DFT results

Q: What does r2SCAN+rVV10 give for Si-substituted Pca2₁ Hf0.5Zr0.5O2, 6.25% of cation sites ((111) thin film, in-plane biaxial strain 0%, one Hf15Zr15Si2O64 quasirandom supercell, homogeneous ferroelectric switching along the polar/spacer layer-exchange path)?
A: The average anion displacement relative to the cations is 0.443 angstrom and the effective charge per anion over the polarization reversal path is -1.95 e.

Q: What does DFT (r2SCAN) give for polar orthorhombic (Pca21) ZrO2 with Ce on 6.25% of the cation sites ((001) film at +2% biaxial strain, one quasi-random Zr30Ce2O64 cell, single domain, axis 1 the long one and 3 along the polarization as counted from fluorite) (remark: not checked against measurements)?
A: The stiffness matrix element C11 is 201 GPa, the stiffness matrix element C22 is 348 GPa, the stiffness matrix element C33 is 340 GPa, the stiffness matrix element C23 is 108 GPa, the stiffness matrix element C13 is 58 GPa and the stiffness matrix element C12 is 57 GPa.

Q: What does r2SCAN+rVV10 give for AlMe2Cl adsorbed on bare WC(0001), ending in W (coverage 1.14 per nm², reacted: split into AlC2H6 (on W) and Cl (on W), 1 Al-Cl bond opened) (remark: this method missed its lab check; counts from the monomer, though the vapour can be largely dimers; other products may be lower)?
A: The adsorption energy with surface reaction, referenced to the gas-phase molecule (exothermic negative) is -2.97 eV.

Q: What does r2SCAN+rVV10//rev-vdW-DF2 give for the reaction NH* + O* → OH* + N* on Ir(111) (remark: the same calculation in rev-vdW-DF2 missed its lab check)?
A: The reaction barrier referenced to the separately adsorbed reactants is 1.64 eV.

Task: estimate the optB88-vdW//r2SCAN+rVV10 result for the reaction O-[C3H9Si]* + Hf(NMe2)4 → O-Hf(NMe2)3* + [C3H9Si]NMe2 (Hf(NMe2)4 = tetrakis(dimethylamido)hafnium) at a full inhibitor layer of (dimethylamino)trimethylsilane (bound by SiMe3(NMe2) + H* → SiC3H9* + C2H7N; 2.5 per nm²), less one molecule per cell, on disordered RuO2 layer on Ru(0001), with 3.8 OH per nm² (a model of ruthenium's native oxide) (simulation cell cross-section 1.57 nm²) (remark: not checked against measurements; its electronic state is in doubt; one patch of a glass that a learned potential made; other bonds change too).
Answer: overall reaction energy, separated reactants to separated products -0.91 eV

Task: estimate the DFT (r2SCAN) result for an O atom (bonded to 1 In and 2 Ga; 3.40 Å from the defect) at an O vacancy (charge +2; the missing O was bonded to 1 In and 2 Zn; nearest metals In at 2.2 Å, Zn at 2.4 Å, Zn at 2.5 Å, Ga at 2.7 Å and Ga at 2.8 Å) in a-InGaZnO4 (remark: such values missed their lab check; a learned potential made the glass).
Answer: ¹⁷O quadrupole coupling C_Q (eQV_zz/h) 5.49 MHz and η (EFG) 0.68

Q: What does r2SCAN on r2SCAN+rVV10 geometries give for a Cl atom (bonded to Si; accepting an H bond from O; one of 2 alike) of intact adsorbed SiCl2 on (101) surface of α-cristobalite SiO2 with a single-silanol density of 4.9 nm⁻² (surface coverage 0.61 nm⁻²) (remark: at best metastable, as a reacted form is lower)?
A: The ground-state partial charge on Cl from Bader analysis is -0.75 e, the net Bader charge of the core-ionized chlorine atom, core-hole charge included is 0.01 e and the extra electrons in the adsorbate's Bader volumes with the core hole relative to the ground state (overestimate of charge transfer) is 0.10.

Task: estimate the r2SCAN+rVV10 result for one adsorbed Ir atom on the bare (110) surface of NiAl.
Answer: distance to the closest Ni atom at the energetically most favorable site 2.34 angstrom, height above the topmost atom of the clean surface at the most stable adsorption site 1.42 angstrom, Bader charge in the most favourable adsorption site -1.39 e and adatom local spin magnetic moment, magnitude, by Hirshfeld analysis at the energetically most favorable site 0.70 μ_B

Q: What does r2SCAN+rVV10 give for Ca-doped wurtzite ZnO with Ca on 8.33% of cation sites ((0001) film, 0% biaxial strain, one Zn44Ca4O48 SQS)?
A: The mean in-plane Born effective charge of Zn (plane normal to c) is 2.07 e, the mean Z*∥(Zn), parallel to c is 2.11 e, the mean in-plane Born effective charge of Ca (plane normal to c) is 2.28 e, the mean Z*∥(Ca), parallel to c is 2.36 e, the mean in-plane Born effective charge of O (plane normal to c) is -2.09 e and the mean Z*∥(O), parallel to c is -2.13 e.

Q: What does PBE0-D3(BJ)//ωB97X-D3(BJ) give for the gas-phase dissociative electron attachment e⁻ + Fe(CO)4(NCMe) → Fe(CO)4⁻ + MeCN (NCMe: acetonitrile) (remark: not checked against measurements; the double hybrid and the other functionals disagree)?
A: The thermochemical threshold at 0 K is -1.25 eV.

Task: estimate the HISS result for a silicon dangling bond back-bonded to three silicon atoms near the interface of SiO2 with Si(001) (model #3) (0.8 Å into the Si from interface 2, total charge -1, reaction: Si-H + H in a bond of the channel → bare Si + H2) (remark: one path at one site in one model; the bonds that change differ from those named; the products have a lower arrangement; the same calculation in HSE06 missed its lab check).
Answer: energy of the final state relative to the neutral dangling bond alone, H2 in the gas and an electron at the conduction edge of Si 0.57 eV

Q: What does RPBE//rev-vdW-DF2 give for the TaI5* + Al* -> TaI4* + AlI* step on the Al-terminated Al3Ta(110) slab (remark: this method puts whole depositions too far uphill; the surface itself rearranges)?
A: The ΔE_rxn (species adsorbed separately) is -0.95 eV.

Task: estimate the DFT (r2SCAN) result for a N interstitial (N_i) in beta-Si3N4 (charge -1, on the N site with 3 Si at 1.73 to 1.74 Å, atom: N with 3 Si at 1.67 to 1.74 Å, 2.3 Å from the defect).
Answer: ground-state q_Bader(N) -2.30 e and N Bader charge variation ΔQ with respect to the perfect lattice 0.01 e

Q: What does rev-vdW-DF2 give for sodium ad-atom on a single freestanding sheet of 2H-phase WS2 (remark: depends on the cell's size; not checked against measurements)?
A: The formation energy for charge state q = 0, with μ_Na from body-centered cubic Na is 0.06 eV.

Task: estimate the hybrid DFT (HSE06) result for Hf-site Ru (Ru_Hf) in monoclinic HfO2 [P2_1/c, #14] (using elemental reference phases for the atomic chemical potentials) (remark: a hybrid suits this metal reservoir poorly; not checked against measurements).
Answer: formation energy (EF = Eg/2) 8.81 eV, most stable charge state with the Fermi level at midgap -1 e, defect formation energy at the valence band maximum (q = +2) 6.68 eV, defect formation energy at the valence band maximum (q = +1) 7.16 eV, defect formation energy at the valence band maximum (q = 0) 8.94 eV and defect formation energy at the valence band maximum (q = -1) 11.66 eV

Task: estimate the RPBE//r2SCAN+rVV10 result for the reaction NH3(g) → NH2* + H* (dissociative adsorption; NH2 goes to the Si adatom and H to the Si rest atom) at an adatom and the nearest rest atom (bare Si and bare Si) on clean Si(111)-2×2 with adatoms (1.54 nm² cell) (remark: r2SCAN+rVV10 missed its lab check on barriers; a spin crossing wasn't calculated).
Answer: relative energy of the TS (separated reactants = 0) 0.16 eV and activation energy of the backward reaction 1.76 eV

Q: What does RPBE//rev-vdW-DF2 give for the Langmuir–Hinshelwood step N2H4* + Br* → NH2NH* + HBr* on the (110) surface of Mo precovered with 5.3 Br per nm² (cell cross-section 1.12 nm^2) (remark: the layer rearranges into a higher form than its reference, and a lower one may exist; a lower minimum lies just before the saddle)?
A: The reaction barrier referenced to the separately adsorbed reactants is 1.77 eV.

Task: estimate the r2SCAN+rVV10 result for a surface O atom (bonded to 2 Al, and to Al of the adsorbate; accepting an H bond from O; 0.1 Å below the adsorbate-free surface's top heavy atom) beside the adsorbed product of the step O-AlMe(OiPr)* + H2O → O-Al(OH)(OiPr)* + CH4 (earlier: AlMe2(OiPr) monomer binds at O-H and loses Me as CH4) on hydroxylated α-Al2O3(0001) termination with 15.3 μ-OH/nm² (surface coverage 0.73 nm⁻²) (remark: the product may have lower forms).
Answer: shortest O-Al bond distance 1.79 angstrom, longest O–Al bond 1.90 angstrom, distance from surface O to the bonded Al atom of the adsorbate 1.77 angstrom and H···A contact length of the accepted hydrogen bond (D = O) 2.20 angstrom

Task: estimate the transition-state theory on ωB97M-V//r2SCAN+rVV10 result for the reaction O-H* + MoO2Cl2 → O-MoOCl2(OH)* at a full inhibitor layer of trimethoxy(propyl)silane (bound by Si(nPr)(OMe)3 + H* → SiC5H13O2* + CH4O; 1.6 per nm²) on amorphous Ta2O5 with 4.7 OH per 100 Å² of surface (1.27 nm² surface unit cell, gas-phase pressure of 10 Pa) (remark: not checked against measurements; one patch of a glass that a learned potential made; the product can fall back, so it assumes a further step that takes 1 s; the slab has a lower form; with estimated vibrations).
Answer: common logarithm of the net per-site reaction rate in s⁻¹ at 250 °C, competition from other reactions ignored -6.2, common logarithm of the net per-site reaction rate in s⁻¹ at 400 °C, competition from other reactions ignored -7.7 and common logarithm of the net per-site reaction rate in s⁻¹ at 550 °C, competition from other reactions ignored -8.8

Task: estimate the rev-vdW-DF2 result for Ti substituting for one Ta atom at a depth of 3.3 Å in Si-terminated TaSi2(10-12) (remark: this method missed its lab check on pure metals).
Answer: reaction energy ΔE for host + Ti(s) → Ti-substituted host + Ta(s) -0.32 eV and segregation energy relative to the equivalent site 4.2 Å below the surface (negative if this site is favored) -0.08 eV

Q: What does DFT-PBEsol give for NaTaO3 in its perovskite form (equilibrium Pnma lattice, pseudocubic axes a, b, c from shortest to longest)?
A: The unit cell parameter a is 3.889 angstrom, the cell parameter along the b axis is 3.889 angstrom, the c-axis length is 3.894 angstrom and the cell volume per formula unit is 58.88 Å^3.

Q: What does r2SCAN on r2SCAN+rVV10 geometries give for the reaction Si-N + HF → Si-F + H-N of one molecule with one Si-N bond in amorphous Si4O5N2 (at one 1.62 Å bond picked for a low transition state, with the attacked Si bonded to 4 N, and the leaving N to 2 Si at an angle of 142° to the bond) (remark: the same calculation in r2SCAN+rVV10 missed its lab check on reaction energies; a learned potential made the glass; the attacked bond doesn't fully break)?
A: The reaction energy ΔE referenced to the isolated molecule and the bare glass, negative if favorable is -1.49 eV.

Q: What does DFT-PBEsol give for P at an interstitial site (P_i) in Ru [P6_3/mmc, #194] (remark: not checked against measurements)?
A: The formation energy relative to the most stable P site is 3.26 eV.

Q: What does rev-vdW-DF2 give for BH2F* on W(110) (remark: this method missed its lab check)?
A: The Ead (negative = bound) is -2.20 eV and the formation energy relative to BH3(g), HF(g) and H2(g) is -3.63 eV.